Q: What does LAK on r2SCAN geometries give for an O atom (bonded to 1 In, 1 Ga and 1 Zn at 1.83 to 2.17 Å) (the higher in coupling of 2 such) in InGaZnO4 in the amorphous phase (defect-free, quenched sample 4) (remark: such values missed their lab check; a learned potential made the glass)?
A: The quadrupole coupling C_Q of ¹⁷O is 5.05 MHz.